Simulation summary

crystal  symmetry  system  method  remark  result
orthorhombic ordered Cs₀.₅Rb₁.₅PdH₂  Amm2  -  N12  -  atomic volume 24.7 A^3/atom
tetragonal Y₂RuNi  P4/mmm  Ca_Y defect, 1 of 16 replaced  HSE06  -  substitutional energy 1.27 eV
monoclinic NbWS₃Se  Pm  -  HSE06+D3(BJ)  -  computed bandgap 0.00 eV
monoclinic Ga₅AlN₃Sb₃  Cm  neutral Al_Sb defect (site 2 of 2), pure-element reservoirs, 36-atom supercell  AM05  doubtful: it includes the strain energy of another functional's geometry  defect formation enthalpy ΔHf 1.54 eV
orthorhombic Ga₆NP₅  C222  neutral V_Ga defect (next to 1 N), pure-element reservoirs, 24-atom supercell  PBEsol  -  defect formation enthalpy ΔHf 3.85 eV
HfZr2Ga2  P4/mbm  (100) surface, 10.8 Å film  HSE06  -  density of electronic states g(E) within roughly 0.2 eV on either side of the Fermi level 0.873 states/eV per atom
(110) cubic ZrCo₂Al surface  Fm3̄m  6.4 Å thick layer  HSE12s  -  spin polarisation in the vicinity of the Fermi level -6.79 %; largest local spin magnetic moment μ_spin 1.798 μB
tetragonal LiNi₂P₂  I4/mmm  Mg_Li defect, 1 of 5 replaced  r2SCAN  -  substitutional energy 0.22 eV
cubic MgZrPdAg  F4̄3m  neutral V_Mg defect, supercell size: 32 atoms  r2SCAN  -  average outward displacement of the defect's nearest neighbors 0.001 angstrom; maximum displacement of a host atom from its unrelaxed position 0.043 angstrom
orthorhombic thallium triiodide (TlI₃)  Pnma  (010)-oriented surface, 9.3 Å thick layer  PBEsol  -  ionization energy 5.92 eV
orthorhombic Ta₆NbWC₄N₄  Fmm2  -  N12  -  density of electronic states g(E) within roughly 0.4 eV on either side of the Fermi level 0.460 states/eV per atom
orthorhombic ordered In₀.₇₅Al₀.₂₅P₀.₅Sb₀.₅  Cmm2  Sn_Sb defect, 1 of 8 replaced  TASK  -  computed widest gap in the density of states around EF 0.650 eV; computed E_gap (HOMO-LUMO) 0.000 eV
NiAu₂  -  (001) film, thickness ≈ 13 Å, Pd substituted for the outermost Au  LDA  -  electron work function 5.11 eV
trigonal Li₂PdBr₆  P3̄1m  sheet, N = 4 layers  vdW-DF2  -  computed bandgap 0.78 eV
(100) orthorhombic Zr₃SnN surface  Cmcm  3.4 Å thick layer  vdW-DF2  doubtful: it includes the strain energy of another functional's geometry  surface energy γ 1.30 J/m²
(100) tetragonal Mg₂LaPt₂ surface  I4/mmm  10.2 Å thick layer  LDA  doubtful: it includes the strain energy of another functional's geometry  surface energy γ 1.23 J/m²
monoclinic Y₇Ga₃N₂  P2/m  Cd_Ga defect (16-fold site), 1 of 6 replaced  HSE06  -  substitutional energy 0.60 eV
Au3Cu3Ga  P63/m  (0001) surface, 9.0 Å film  vdW-DF3-opt1  -  density of electronic states g(E) within roughly 0.2 eV on either side of the Fermi level 0.291 states/eV per atom
rhombohedral Ba₂LaTaO₆  R3̄  Sr_La defect, 1 of 4 replaced  HSE06  -  computed widest gap in the density of states around EF 4.939 eV; computed E_gap (HOMO-LUMO) 0.000 eV; total magnetization of the cell 1 μB; largest local spin magnetic moment μ_spin 0.081 μB
La8SiBi5  I-4  -  HSE06  -  density of electronic states g(E) within roughly 0.4 eV on either side of the Fermi level 0.794 states/eV per atom
L10 PtMn  -  Sn_Pt defect, 1 of 16 replaced  PBEsol  -  total magnetization of the cell 0.000 μB
monoclinic cesium ozonide (CsO₃)  P2₁/c  -  SOGGA  doubtful: it includes the strain energy of another functional's geometry  enthalpy of formation -0.66 eV atom⁻¹
(100) tetragonal ScFeSi surface  P4/nmm  9.7 Å thick layer  PBEsol+DMFT  -  largest lasting magnetic moment of any d shell in the paramagnetic regime 0.760 μB; largest equal-time local magnetic moment of any d shell 1.824 μB; mass enhancement m*/m 1.432
monoclinic CdHg₂S₃  C2  Zn_Hg defect, 1 of 8 replaced  r²SCAN+D4  doubtful: it includes the strain energy of another functional's geometry  substitutional energy -0.85 eV
MgYNi2Si2  P-3m1  -  r2SCAN  -  a 4.037 angstrom; c-axis lattice parameter 6.628 angstrom; ρ_calc 5.089 g/cc; mean NN distance 2.499 angstrom; separation of the closest pair of atoms 2.344 angstrom
Y6InTe5  C2/m  neutral Te vacancy (site 1 of 3), 36-atom cell, from the pure elements  MS-PBEl  doubtful: it includes the strain energy of another functional's geometry  defect formation enthalpy ΔHf 3.58 eV
(010) orthorhombic Ru₃Co₂Cu surface  Amm2  5.2 Å thick layer  r2SCAN  doubtful  density of electronic states g(E) within roughly 0.2 eV on either side of the Fermi level 0.939 states/eV per atom; spin polarisation in the vicinity of the Fermi level -7.17 %; largest local spin magnetic moment μ_spin 2.100 μB
K2RuBr6  C2/m  (110) surface, 11.7 Å film  HSE06  -  net spin moment 0.22 Bohr magnetons per atom
(100) tetragonal Pd₂AuGa₂ surface  P4/mbm  3.6 Å thick layer  r2SCAN  -  mean NN distance 2.594 angstrom; slab thickness between the outermost nuclei 2.204 angstrom; separation of the closest pair of atoms 2.531 angstrom
In3Cu2Co2Sb3  P3m1  -  PBEsol  -  density of electronic states g(E) within roughly 0.2 eV on either side of the Fermi level 0.478 states/eV per atom; GH 36.48 GPa; E_Hill 96.71 GPa; C11 139.7 GPa; C12 82.28 GPa; C13 67.42 GPa
cubic Y₄Sb₃Bi  Pm3̄m  neutral Sb_Bi defect, pure-element reservoirs, 32-atom supercell  PBEsol  -  defect formation enthalpy ΔHf -0.53 eV
(0001) rhombohedral FeCu₂Al₄ surface  R3̄m  13.2 Å thick layer  r2SCAN  -  mean NN distance 2.471 angstrom; slab thickness between the outermost nuclei 11.51 angstrom; separation of the closest pair of atoms 2.464 angstrom